r2SCAN meta-GGA run on CoPdSb4 (P2/m) finished: reflectance (450 nm) = 59 %, reflectance (550 nm) = 58 %, reflectance (633 nm) = 61 %, reflectance (650 nm) = 60 %
r2SCAN+rVV10 run on ordered Rb2Sn0.5Si0.5S3 (Cm), 119Sn Mössbauer spectroscopy finished: isomer shift against CaSnO3 or SnO2 (Sn) = 1.27 mm/s, quadrupole splitting (Sn) = 1.29 mm/s, field gradient Vzz (Sn) = -13.8 ×10²¹ V/m², field gradient's asymmetry (Sn) = 0.91
r2SCAN meta-GGA run on ScNi4Cu (F-43m) finished: site moments (Sc) = -0.05 μB, site moments (Ni) = 0.26 μB
r2SCAN meta-GGA run on Ra(HF2)2 (Fddd) finished: volume = 16.0 Å³/atom